Simulation summary

[HSE06] triclinic BaBO3 (#1), at 4.5 GPa: calculated E_g^dir = 5.724 eV